Simulation summary

| Crystal | Space group | Case | Method | Calculated band gap [eV] | experiment |
|---|---|---|---|---|---|
| CoPt3Ni3 | Imm2 | - | HISS | 0.0 | - |
| Mg8SSe7 | P3m1 | -3% biaxial strain in the (0001) plane | HSE06 hybrid DFT | 3.7 | - |
| Cu2ZnGeS2Te2 | C2 | - | HSEsol+SOC | 0.9 | - |
| Ti2Ru2CoCuAl2 | I-4 | - | HSE06 hybrid DFT | 0.0 | - |
| TlIBr6 | P-1 | in the KIBr6 lattice | MGGAC | 2.2 | - |
| RhSnTe | P21/c | (010) biaxial strain, ε = -1.5% | HSE06 hybrid DFT | 0.5 | - |
| Au7Zn2 | P-31m | - | HSE06 hybrid DFT | 0.0 | - |
| A15 V3Ge | Pm-3n | -1.5% uniaxial strain along [110] | HSE06 hybrid DFT | 0.0 | unstrained V3Ge (A15, Pm-3n): band gap = 0 eV (a metal, no gap) |